Computed values

orthorhombic GdNiIn2(010) surface (Cmcm, No. 63), outermost layer Gd, subsurface 2 In / r²SCAN / work function φ 3.1 eV
cubic Ru2FeAl(111) surface (Fm-3m, No. 225), outermost layer half a plane of Al, subsurface Ru / r²SCAN / work function φ 4.5 eV
orthorhombic molybdenum nickel boride(112) surface, outermost layer B, subsurface Mo / r²SCAN / work function φ 4.9 eV
Ba3Au2In4 (C2/m), (100) surface, ending in Ba over Au / r²SCAN / work function φ 2.0 eV